First-principles data

According to AM05, AlGaSr in P-6m2 has an electronic DOS in a window of about ±0.2 eV centered on the Fermi energy of 0.532 states/eV per atom and an avg. Fermi velocity vF of 4.779 10⁵ m/s.